Calculated properties

DFT-PBE predicts that the CePdBi(110) surface (F-43m) (thickness t = 4.9 Å) has a VBM depth below vacuum of 3.2 eV.